DFT results

DFT (PBEsol) gives triclinic ordered CuSn0.5Si0.5F6 (space group P-1) a magnetic moment of 0.12 μB per atom.

TPSS predicts that Pt2MnGa (space group Fm-3m) (on the lattice of Ni2MnGa) has a magnetic moment of 0.94 μB per atom.

r²SCAN+SOC predicts that hexagonal Mn3S2Se (space group P6_3mc) has a magnetic moment of 2.50 μB per atom.

DFT (PBEsol) gives NbCrIr6 (space group P4/mmm) a magnetic moment of 0.16 μB per atom.

r2SCAN meta-GGA gives rhombohedral La2Mn17 (space group R-3m) (remark: doubtful) a magnetic moment of 0.80 μB per atom.

DFT (PBEsol) predicts that Sr3TiFe2O9 (space group P4/mmm) (+1.6% uniaxial strain along [110], other dimensions held) has a magnetic moment of 0.44 μB per atom.

HSE06 hybrid DFT predicts that trigonal Pt2PdCo3 (space group P3m1) has a magnetic moment of 1.24 μB per atom.

SCAN predicts that MnS (space group I-4m2) has a magnetic moment of 0.00 μB per atom.

DFT (PBEsol) gives rhombohedral Co2NiMoO6 (space group R3) a magnetic moment of 0.39 μB per atom.

DFT (PBEsol) predicts that orthorhombic Sc7V2Te2 (space group Imm2) has a magnetic moment of 0.39 μB per atom.

r2SCAN meta-GGA gives tetragonal MoMn2Al5 (space group I4/mmm) a magnetic moment of 0.63 μB per atom.

rSCAN gives cubic NiCu (space group Pm-3m) a magnetic moment of 0.13 μB per atom.

DFT (PBEsol) predicts that tetragonal ScTa4Fe5 (space group P4/mmm) has a magnetic moment of 0.28 μB per atom.

DFT (PBEsol) predicts that trigonal AuAgCo6In4 (space group P3m1) has a magnetic moment of 0.60 μB per atom.

r2SCAN meta-GGA predicts that FeI3 (space group R-3) has a magnetic moment of 1.25 μB per atom.

r²SCAN+rVV10 predicts that tetragonal ordered FeS0.25Te0.75 (space group P4mm) has a magnetic moment of 1.39 μB per atom.

HSE06 hybrid DFT predicts that cubic NbCo4Pt (space group F-43m) (under biaxial strain of -1.5% in the (001) plane) has a magnetic moment of 1.14 μB per atom.

HSE06 hybrid DFT gives hexagonal NdCuPb (space group P6_3/mmc) (remark: not the ground state) a magnetic moment of 1.02 μB per atom.

DFT (PBEsol) gives Zr2VN3 (space group Immm) a magnetic moment of 0.19 μB per atom.

DFT (PBEsol) gives orthorhombic LaFeSe3 (space group Pnma) (AFM, alternating (001) planes) a magnetic moment of 0.00 μB per atom.

r2SCAN meta-GGA gives hexagonal RuNi5Cu2 (space group P-6m2) (under 10 GPa pressure) a magnetic moment of 0.54 μB per atom.

HSE06 hybrid DFT gives AgCu2MnSe4 (space group Fmm2) a magnetic moment of 0.25 μB per atom.

r2SCAN meta-GGA predicts that orthorhombic TaCo6Ag5 (space group Cmmm) has a magnetic moment of 0.85 μB per atom.

PBEsol+SOC gives Mn3Si (space group Pm-3n) (at 8 GPa) a magnetic moment of 0.36 μB per atom.

rev-vdW-DF2 predicts that monoclinic AlVSe4 (space group P2/m) has a magnetic moment of 0.03 μB per atom.

WC predicts that trigonal CrTi2SiC4 (space group P3m1) has a magnetic moment of 0.25 μB per atom.

DFT (PBEsol) gives monoclinic Cr3Cu7 (space group C2/m) (remark: not the ground state) a magnetic moment of 0.37 μB per atom.

In the lab, unstrained DyAgCu4 (AuBe5 type, F-43m) shows a saturation moment per atom of 1.47 μB (polycrystal, 4.2 K, extrapolated to infinite field, Faraday magnetization). HSE06 hybrid DFT predicts that DyAgCu4 (space group F-43m) (-2% biaxial strain in the (111) plane) (remark: doubtful: the cells may be in different spin or electronic states, so their differences needn't come from the stated change) has a magnetic moment of 0.83 μB per atom.

DFT-LDA gives tetragonal MgTaCo4Ga2 (space group P4/mmm) (+2.25% uniaxial strain parallel to [110]) a magnetic moment of 0.00 μB per atom.

rMS-RPBEl gives MnI3 (space group P63/mcm) a magnetic moment of 1.00 μB per atom.

MGGAC gives tetragonal FeGeAl (space group I4mm) a magnetic moment of 0.33 μB per atom.

DFT (PBEsol) predicts that orthorhombic Ru3Co2Rh3 (space group Pmm2) (under 2.5 GPa pressure) has a magnetic moment of 0.25 μB per atom.